- LaInGeS4 (P21): r²SCAN+rVV10 La 5d PDOS per atom integrated over occupied states 1.7, La 4f PDOS per atom integrated over occupied states 0.2, occupied La 4f band center relative to the valence band maximum -1.91 eV, In 5s PDOS per atom integrated over occupied states 1.9, occupied In 5s band center relative to the valence band maximum -2.52 eV, In 5p PDOS per atom integrated over occupied states 0.9
- SrFeTi(PO4)3 (R3c): r²SCAN+U Vzz at the Ti nucleus -0.53 ×10²¹ V/m², quadrupole asymmetry parameter for titanium 0.00, abs(CQ) for Ti 3.14 MHz, Ti NQR frequency ν_NQR (highest line) 0.673 MHz, Vzz at the P nucleus -1.61 ×10²¹ V/m², quadrupole asymmetry parameter for phosphorus 0.95